DFT results

## Ag(111) on BaO-ended BaSnO3(001) (cubic perovskite structure)
r2SCAN+rVV10 with HSE06 band edges results
n-type barrier height: 0.56 eV